| Compound | Space group | System | Method | Remark | Surface energy [J/m2] |
|---|---|---|---|---|---|
| Cd2ZnSeTe2(010) | Cmc21 | 3.8 Å thick | WC | doubtful: it includes the strain energy of another functional's geometry | 0.29 |
| Pt5Zn4Ga(110) | P4/mmm | 8.0 Å thick | HSE06 | doubtful: it includes the strain energy of another functional's geometry | 1.59 |
| In2Al3P3As2(010) | Imm2 | 8.1 Å thick | r2SCAN | - | 0.82 |
| BaPdNiGa(11-20) | R3m | 8.6 Å thick | vdW-DF-cx | doubtful: it includes the strain energy of another functional's geometry | 1.08 |
| Np2Pt2In(100) | P4/mbm | 11.4 Å thick | MACE-MPA-0 (machine-learned potential) | - | 1.33 |
| MgIrRhAl(110) | F-43m | 4.3 Å thick | vdW-DF2 | - | 1.51 |
| Hf2Nb3C2N3 | C2/m | (100) surface, 4.6 Å film | optB88-vdW | doubtful: it includes the strain energy of another functional's geometry | 3.95 |
| IrB(100) | Cmcm | 10.1 Å thick | r2SCAN | - | 2.54 |
| MgCd2Se3(010) | Imm2 | 6.4 Å thick | PET-OMat-S (machine-learned potential) | - | 0.31 |
| Pb5STe4(11-20) | R-3m | 9.0 Å thick | PET-OMat-S (machine-learned potential) | - | 0.19 |
| Hf3CSb(100) | Cmcm | 3.5 Å thick | PBEsol | - | 2.15 |
| Mg8Bi | I4/mmm | (100) surface, 19.4 Å film | MS-PBEl | doubtful: it includes the strain energy of another functional's geometry | 0.71 |